{"compound": "rock-salt ZnO", "space_group": "Fm-3m", "system": "-1.5% uniaxial strain along [001]", "method": "sX-LDA", "calculated bandgap [eV]": 2.98, "observed": "unstrained ZnO (adamantine, P63mc): band gap = 3.3 eV (300 K)"}
{"compound": "Mn3Ga4", "space_group": "Immm, no. 71", "method": "PBEsol", "formation energy from the elements [eV/atom]": 0.01}
{"compound": "Ca3Y", "space_group": "Cmmm, no. 65", "system": "at 8 GPa", "method": "PBEsol", "volume per atom [Å³ per atom]": 29.0}
{"compound": "P", "space_group": "Pa-3, no. 205", "system": "at 4.5 GPa", "method": "r2SCAN+D3(BJ)", "remark": "doubtful", "near-Fermi-level density of states (DOS, window half-width ≈ 0.4 eV) [states/eV per atom]": 0.311}
{"compound": "CsPdO6Br", "space_group": "P312, no. 149", "method": "r2SCAN", "volume per atom [Å³ per atom]": 16.5}
{"compound": "Sc2MnCdC", "space_group": "P4/mmm, no. 123", "system": "cell parameters taken from Sc2MnAuC", "method": "PBEsol+SOC", "total magnetic moment per atom [μ_B/atom]": 0.01}
{"compound": "CaOF", "space_group": "C2/m, no. 12", "method": "r2SCAN", "volume per atom [Å³ per atom]": 13.1}
{"compound": "PtNi2CuCo4", "space_group": "P4mm, no. 99", "method": "PBEsol", "lowest optical-branch frequency at the BZ center (negative for an imaginary mode) [cm-1]": 72.72}
{"compound": "TiPdGe", "space_group": "Pnma", "system": "-0.5% uniaxial strain along [001]", "method": "r2SCAN", "d_max from Ti to its first coordination shell [Å]": 3.390, "average strain perpendicular to the loading direction [%]": 0.162}
{"compound": "C3NH5I", "system": "two-dimensional crystal, cell parameters taken from C3NH5Br", "method": "PBEsol", "remark": "doubtful", "reciprocal of the direction-averaged inverse hole effective mass [m0]": 2.064}
{"compound": "In6AlSb7", "space_group": "R3", "method": "vdW-DF3-opt1", "remark": "without LO-TO splitting", "highest-frequency Γ mode without LO–TO splitting [cm-1]": 286}
{"compound": "CaO4", "space_group": "C2/c, no. 15", "method": "SevenNet-l3i5 (machine-learned potential)", "remark": "doubtful: it relaxed to a cell whose proportions differ from the given one's by over 8%; without LO-TO splitting", "highest-frequency Γ mode without LO–TO splitting [cm-1]": 1198}
{"compound": "MgAg2GeTe4", "space_group": "I-42m, no. 121", "method": "HSE06", "calculated bandgap [eV]": 0.82}
{"compound": "Rb2RuI6", "space_group": "Fm-3m, no. 225", "method": "MACE-MPA-0 (machine-learned potential)", "volume per atom [Å³ per atom]": 42.0}
{"compound": "WCo2", "space_group": "C2/m, no. 12", "method": "MS1", "near-Fermi-level density of states (DOS, window half-width ≈ 0.2 eV) [states/eV per atom]": 0.975}
{"compound": "MgCdSSe", "space_group": "R3m, no. 160", "method": "r2SCAN", "formation energy from the elements [eV/atom]": -1.17}
{"compound": "CdB2O4", "space_group": "Cccm, no. 66", "method": "HSE06+BSE", "optical reflectivity at a wavelength of 589 nm [%]": 9.470, "index of refraction at 589 nm": 1.889}
{"compound": "Li8SnGeO8", "space_group": "Amm2, no. 38", "method": "PBEsol+D3(BJ)", "reciprocal of the direction-averaged inverse hole effective mass [m0]": 1.500}
{"compound": "YScCu2O4", "space_group": "P-3m1, no. 164", "method": "TASK", "calculated direct band gap [eV]": 3.253}
{"compound": "Pb2SnZnS4", "space_group": "Pm, no. 6", "method": "r2SCANh", "calculated bandgap [eV]": 2.04}
{"compound": "Os3Ge", "space_group": "P63/mmc, no. 194", "method": "PBEsol", "near-Fermi-level density of states (DOS, window half-width ≈ 0.2 eV) [states/eV per atom]": 1.108}
{"compound": "Hf4SnC2As", "space_group": "P-6m2, no. 187", "method": "LDA", "calculated bandgap [eV]": 0.00}
{"compound": "LaHfSbO6", "space_group": "P312", "system": "+1% biaxial strain in the (11-20) plane, other dimensions held", "method": "HSE06", "calculated bandgap [eV]": 5.12}
{"compound": "ZrP2O6H2", "space_group": "P-3m1, no. 164", "system": "+1.6% equibiaxial strain in (0001), other strain components zero", "method": "HSE06+D3", "mean nearest-neighbour (NN) spacing [Å]": 1.524, "shortest P–neighbor distance in the first coordination shell [Å]": 1.392, "d_max from P to its first coordination shell [Å]": 1.520}